First-principles data

Cu1 In1 Ni2 [I4/mmm, tetragonal] by optB88-vdW -> formation energy from the elements 0.0 eV/atom